[r2SCAN+rVV10] monoclinic C17H14ClN3O4 (space group C2/c): electron effective mass for density of states calculations = 5.7 mₑ, conduction band effective density of states Nc at room temperature = 3.4e+20 cm⁻³, ΔE to next CB = 0.00 eV, mh* = 10 mₑ, mh* (DOS) = 9.1 mₑ, valence-band effective DOS at room temperature = 6.9e+20 cm⁻³
[r2SCAN+U] orthorhombic barium titanium oxide (BaTi4O6) (space group Pmm2): electron effective mass for density of states calculations = 2.1 mₑ, conduction band effective density of states Nc at room temperature = 7.9e+19 cm⁻³, ΔE to next CB (same spin) = 0.18 eV, mh* = 1.4 mₑ, mh* (DOS) = 1.5 mₑ, valence-band effective DOS at room temperature = 4.6e+19 cm⁻³
[r2SCAN+rVV10] monoclinic cesium terbium erbium selenide (Cs3TbEr2Se6) (space group C2/m): electron effective mass for density of states calculations = 1.1 mₑ, conduction band effective density of states Nc at room temperature = 3e+19 cm⁻³, ΔE to next CB = 0.51 eV, mh* = 0.76 mₑ, mh* (DOS) = 1.5 mₑ, valence-band effective DOS at room temperature = 4.5e+19 cm⁻³
[r2SCAN+rVV10] triclinic C22H22N4NiO4 (space group P-1): electron effective mass for density of states calculations = 6.4 mₑ, conduction band effective density of states Nc at room temperature = 4.1e+20 cm⁻³, ΔE to next CB (same spin) = 0.04 eV, energy separation to the opposite-spin conduction band minimum = 0.03 eV, mh* = 28 mₑ, mh* (DOS) = 9.1 mₑ